HSE06 (partly with r2SCAN force constants) + T-matrix and Boltzmann transport run on beta-Ga2O3 (C2/m), interstitial N atom (N(i)), uncharged defect with 1 unpaired spin, mean over directions (remark: the same calculation in r2SCAN missed its lab check; leaves out scattering by the defect's spin or reorientation) finished: defect density required to reduce the lattice thermal conductivity by 10% at 300 K = 9.6e+19 cm⁻³
HSE06 (partly with r2SCAN force constants) + T-matrix and Boltzmann transport run on SeZn, interstitial H atom (H(i)), q = +1, without phonon-carrier scattering (remark: the same calculation in r2SCAN missed its lab check on dopants that give free carriers; the defect's scattering is probably a little low; rough, as an atom is too loosely held to be harmonic) finished: defect density required to reduce the lattice thermal conductivity by 10% at 300 K = 8.8e+18 cm⁻³, defect density required to reduce the lattice thermal conductivity by 50% at 300 K = 1.4e+20 cm⁻³
HSE06 (partly with r2SCAN force constants) + T-matrix and Boltzmann transport run on rutile SnO2 (P42/mnm), Cl on O's site, charge +1, no free-carrier scattering, averaged over directions (remark: the same calculation in r2SCAN missed its lab check on dopants that give free carriers; the defect's scattering is probably a little low; rough, as an atom is too loosely held to be harmonic) finished: defect density required to reduce the lattice thermal conductivity by 10% at 300 K = 4.2e+19 cm⁻³, defect density required to reduce the lattice thermal conductivity by 50% at 300 K = 5.9e+20 cm⁻³